| Compound | Symmetry | System | Method | Result |
|---|---|---|---|---|
| cubic Pd$_{6}$NiCa | Fm-3m | double counting: fixed, bands: r2scan, kelvin: 600 | r²SCAN+DMFT at 600 K with a fixed double counting, paramagnetic | band gap of the paramagnetic state from DMFT 0.0 eV; DMFT mass enhancement 1/Z 1.40; DMFT Sommerfeld coefficient C$_{el}$/T per formula unit 21.3 mJ/(mol K²); largest long-lived local moment along one axis in paramagnetic DMFT 0.60 μB; largest DMFT instantaneous on-site magnetic moment (z component) 1.05 μB |
| Cr2Mn4GeSiC2 | Amm2 | - | r²SCAN+DMFT at 600 K with a fixed double counting, paramagnetic | band gap of the paramagnetic state from DMFT 0.0 eV; DMFT instantaneous local magnetic moment 2.92 μB; DMFT persistent local moment 2.42 μB |
| tetragonal MnNb$_{2}$ | I4/mmm | double counting: fixed, bands: pbesol, kelvin: 600 | PBEsol+DMFT at 600 K with a fixed double counting, paramagnetic | band gap of the paramagnetic state from DMFT 0.0 eV; DMFT mass enhancement 1/Z 1.20; DMFT Sommerfeld coefficient C$_{el}$/T per formula unit 4.6 mJ/(mol K²); largest long-lived local moment along one axis in paramagnetic DMFT 0.20 μB; largest DMFT instantaneous on-site magnetic moment (z component) 1.90 μB |
| MgVMo3N6 | P-6c2 | double counting: fixed, bands: r2scan, kelvin: 300 | r²SCAN+DMFT at 300 K with a fixed double counting, paramagnetic | band gap of the paramagnetic state from DMFT 0.0 eV; largest long-lived local moment along one axis in paramagnetic DMFT 0.83 μB; largest DMFT instantaneous on-site magnetic moment (z component) 1.78 μB |